crystal  symmetry  method  shear modulus [GPa]  Young's modulus [GPa]
Ag1 Rb2 Te4 V1  Fddd  r2SCAN+rVV10  7  18
BaSrNiCu2  Cmcm  DFT-r2SCAN  15  35
dititanium carbide (Ti$_{2}$C)  P$\bar{3}$m1  DFT-r2SCAN  54  143
Hf5 Ni1 Sb3  P6$_{3}$/mcm  DFT-r2SCAN  66  170
Bi2 C3 Ta1 Zr3  P3m1  DFT-r2SCAN  32  82
Gd1 O5 Rh1 Ti1  Pbam  r2SCAN+U  69  182
Cs1 Mo2 Rb1 Sb3 Se3 Tc3 W1  P2$_{1}$/m  r2SCAN+rVV10  18  45
Ge6 Rh7 Tm4  Im$\bar{3}$m  DFT-r2SCAN  89  224
Mg5O4F2  P-3m1  DFT-r2SCAN  60  143
Li2 N4 Zr3  P3m1  DFT-PBEsol  122  290
Ni1 Pb1  P4/nmm  DFT-r2SCAN  8  23
Cd4 S7  R3  DFT-r2SCAN  20  53
Ba3 F5 I1  P4/nmm  DFT-r2SCAN  18  45
Ba3 Ge16 Ir4  I4/mmm  r2SCAN+rVV10  31  83
KBa7Ni9Ru3Zn4GeAs15  Pmm2  DFT-r2SCAN  29  74
La2 N1 O1  I4$_{1}$/amd  r2SCAN+rVV10  71  182
Cs2 Te6 Zn5  P$\bar{4}$m2  r2SCAN+rVV10  19  48
Al1 Bi1 O3  Pmc2$_{1}$  DFT-r2SCAN  69  163
Pb5Hf4ZrO15  R-3  DFT-r2SCAN  23  57
Ge12 Rh1 Ru7  P2$_{1}$2$_{1}$2  DFT-r2SCAN  87  225
Hg9 Se1  P$\bar{1}$  r2SCAN+rVV10  5  14
Hg3 Ni1  P$\bar{3}$m1  DFT-r2SCAN  18  49
magnesium monosulfide (MgS)  R3m  DFT-r2SCAN  21  57
B1 C7 K1  Pm  DFT-r2SCAN  68  165
B4 Hf1 Mg1  P6/mmm  DFT-r2SCAN  154  363
Bi1 S6 Y3  Ia$\bar{3}$  DFT-r2SCAN  26  68
As3 K2 S2 Th3  I4/mmm  r2SCAN+rVV10  28  74
Pb3 Zn1 Zr5  P6$_{3}$/mcm  DFT-r2SCAN  69  170
Nd3 O16 Pa4 Pm1  P$\bar{4}$m2  DFT-r2SCAN  73  197
Al6 Mg1 O16 Sc4  C2  DFT-r2SCAN  87  224
Al3 Co1 O6  R$\bar{3}$c  r2SCAN+U  166  411
As1 Hf1 Mn1  Pnma  DFT-r2SCAN  76  192